Computed values

PdCd (space group P4/mmm) / GGA-PBEsol / magnetization M 0.00 Bohr magnetons per atom
C impurity in Al$_{30}$Ga$_{16}$B$_{2}$N$_{48}$ strained by −2% / VASP (PBEsol, Makov-Payne) / (+1/−1) charge transition level (CTL) depth 0.178 eV / optical ionization energy 1.80 eV
Al in +3.35% strained Si(001) in the presence of Sb (Δμ = −0.39 eV) / r²SCAN / γ$_{surf}$ 0.669 J m⁻² / Δμ at which the surface clears -1.14 eV / chemical-potential margin to the nearest phase boundary 0.69 eV / E$_{segr}$ -0.506 eV
CaCu$_{2}$S$_{2}$ (space group P$\bar{3}$m1) / r²SCAN / r2SCAN high-frequency relative permittivity 7.40
Cs2CaSnCl6 (space group Fm-3m) / r2SCAN+rVV10 / magnetization M 0.00 Bohr magnetons per atom
(20$\bar{2}$1) AlB2-type yttrium disilicide surface / GGA-PBE / surface energy σ 0.73 J m⁻²
negatively charged NV defect in diamond subjected to a strain ε = (−0.28%, −0.28%, +0.14%) / our DFT code (PBE) / E$_{ZPL}$ 1.902 eV / excited-state radiative lifetime 27.7 ns / Δμ$_{z}$ 2.95 D
(0001) MgZn2-type ThTc$_{2}$ surface / GGA-PBE / electron work function 2.80 eV
(130) RbAu$_{4}$Sn$_{5}$ surface (space group I$\bar{4}$) / r²SCAN / surface energy σ 0.42 J m⁻²
SiO2: α-quartz with 2 C and 1 N added, and 2 O removed, in charge state +1, structure a2662a / our DFT code (PBEsol) / energy difference ΔE with respect to the starting configuration -6.15 eV
CoAl$_{3}$O$_{6}$ (space group R3) / HSE / theoretical VBM–CBM gap 4.77 eV
Zr$_{3}$Co$_{2}$RuSb$_{3}$ (space group I$\bar{4}$m2) / r²SCAN / theoretical density 8.14 g/cm3 / energy relative to competing phases 41 meV/atom / E$_{coh}$ 5.21 eV per atom / density of states at the Fermi level 0.83 per eV per atom
RbSrPd4 (space group F-43m), interstitial H / r²SCAN / binding energy of an extra hydrogen atom to the host lattice 0.61 eV / V(host + one H atom) − V(host) 7.5 Å^3 / H-induced change in net cell magnetic moment (one atom added) 0.00 Bohr magnetons
surface of H$_{3}$CO–Si–Si–NH$_{2}$ dimers strained by −2% / Quantum ESPRESSO (PBE, equivalent core) / ΔBE(Si 2p, left atom) 0.96 eV / Si 2p binding energy shift of the right atom 0.72 eV
Ra2BaZrO5 (space group P4/mmm) / r²SCAN / energy relative to competing phases 15 meV/atom
Ni2IrPt2 (space group I4mm) / r²SCAN / mean atomic volume 13.3 Å³ per atom
PbSi$_{2}$O$_{6}$ (space group C2/c) / r2SCAN+rVV10 / mean atomic volume 12.6 Å³ per atom
CaNb$_{2}$CN$_{2}$ (space group P$\bar{3}$m1) / GGA-PBE / formation energy from the elements -0.98 eV per atom
lanthanum oxide fluoride (space group Fddd) / GGA-PBEsol / magnetization M 0.00 Bohr magnetons per atom
Si:As (60 nm, 4×10²⁰ cm⁻³) on Si:B (5×10¹⁸ cm⁻³) annealed for 5 s at 1150 °C with 1.6× interstitials / r2SCAN solubility by mass action in a pair-diffusion simulation / active doping level at the surface 15.1 10¹⁹ cm⁻³
K3W2Co4As6 (space group I4/mmm) / r²SCAN / mean atomic volume 20.2 Å³ per atom
OsRh$_{6}$Ir$_{4}$ (space group C2/m) / r²SCAN / formation energy from the elements -0.01 eV per atom
sodium potassium fluorosilicate (space group F$\bar{4}$3m) / an estimate of Eu²⁺'s light (r2SCAN+U ΔSCF and a learned potential's force constants, scaled to measurement) / estimated energy of the Eu(II) 5d → 4f emission transition 3.16 eV
Nd$_{2}$GaAlO$_{6}$ (space group P2$_{1}$/c) / r²SCAN / modulus of elasticity in shear 104 GPa / Young modulus 264 GPa